Simulation summary

Compound  Symmetry  System  Functional  Lattice parameter along the a axis [Å]  Unit-cell parameter c [Å]  ρ [g/cm^3]  avg. NN distance rNN [Å]  d_min(Se–first shell) [Å]  Longest Se–X distance (X = first-shell neighbor) [Å]
ordered InSe0.5S0.5  P-3m1  -4.5% equibiaxial strain in (0001)  PBE+D3(BJ)  3.778  16.92  5.409  2.560  2.609  2.609